- CH$_{2}$ adsorbed on the Mo(110) surface precovered with 6.2 × 10^14 Br atoms/cm², 1.12 nm² cell: rev-vdW-DF2 shortest C–Mo bond length between adsorbate and surface 2.20 Å, shortest H–Mo bond length between adsorbate and surface 1.98 Å, longest C-H bond length in the adsorbate 1.17 Å